Calculated properties

| Formula | Space group | System | Method | Lattice constant a [Å] | Lattice constant c [Å] | Mean distance from the doped site to its 16 nearest neighbours [Å] | Change in volume per atom [%] |
|---|---|---|---|---|---|---|---|
| BaRhIrSn<sub>2</sub> | I-4m2 | Sr<sub>Ba</sub>, 1 out of 5 | r2SCAN | 4.477 | 11.90 | 3.634 | -1.485 |